First-principles data

1. NbNi2, thin film exposing the (001) face, ~11 Å thick, indexed on the ordered crystal's axes, outermost Nb replaced by V: r2SCAN WF 4.85 eV
2. Rb2PdF6 (Fm-3m), (111) surface, 14.8 Å thick film: HSE06 surface energy γ 0.09 J/m2
3. TiCoNi2Al4 (P4/mmm), Hf_Ti, on 1 of 4 sublattice sites: PBEsol energy of substitution 0.44 eV
4. Ge2SiC (R3m), S substituting for C, 14.3% S: r2SCAN average DOS within approximately ±0.4 eV of the Fermi level 0.171 states/eV per atom
5. α-Sn (Fd-3m), Li_Sn, on 1 of 32 sublattice sites: AM05 average DOS within approximately ±0.4 eV of the Fermi level 0.288 states/eV per atom
6. Cd5ZnS6 (Pm), neutral S vacancy (site 4 of 6), 24-atom cell, from the pure elements: PET-OMat-S+D3(BJ) (machine-learned potential) energy of formation 3.02 eV
7. Cu3V2O8, thin film exposing the (001) face, thickness ~12 Å, S replacing the outermost O atoms: r2SCAN magnetic moment per atom 0.15 μB/atom
8. Sc4CuC2Sb (P-6m2), Ga_Sb, on 1 of 4 sublattice sites: r2SCAN average DOS within approximately ±0.4 eV of the Fermi level 0.466 states/eV per atom
9. Ta2V4FeIr (Pm): PBEsol E_form -0.29 eV per atom
10. ZnIn2SnO6 (R3), neutral Zn-on-In antisite (site 1 of 2), 40-atom cell, from the pure elements: mBEEF (remark: doubtful: it includes the strain energy of another functional's geometry) energy of formation 2.55 eV
11. Zr3CAs (Cmcm), (110) surface, 13.3 Å film: r2SCAN average DOS within approximately ±0.2 eV of the Fermi level 0.598 states/eV per atom
12. ordered Sn0.25Si0.25Ge0.5 (P-4m2), C_Ge (next to 4 Si), on 1 of 16 sublattice sites: HSE06 calculated occupied-unoccupied gap 0.186 eV
13. ZrCu3 (P6_3/mmc), (0001) surface, 10.4 Å thick film: WC WF 4.25 eV
14. β-KP2BiSe6, Ge_Bi, on 1 of 4 sublattice sites: LDA (remark: doubtful: it includes the strain energy of another functional's geometry) energy of substitution 1.54 eV
15. PrTlMo2O8 (P4/nnc), W substituting for Mo, 1 in 4: HSE06 total magnetic moment per cell 4 Bohr magnetons, maximum site-projected spin moment 1.891 Bohr magnetons
16. PuCu2Si2 (I4/mmm): PBEsol (remark: not the ground state) lattice constant a 3.941 Å, cell length c 9.870 Å, ρ 9.258 g cm⁻³, mean NN distance 2.484 Å, smallest interatomic separation 2.338 Å